a-HfO2 (6.7 OH/nm²), tetrakis(dimethylamido)hafnium adsorbed on a full inhibitor layer of pinacolborane (bound by HBpin + H* → BC6H12O2* + H2; 3.3 per nm²), cell footprint 1.19 nm²
functional: rev-vdW-DF2//r²SCAN+rVV10
remark: not checked against measurements; one patch of a glass that a learned potential made
adsorption energy of the intact molecule, negative when bound: -0.60 eV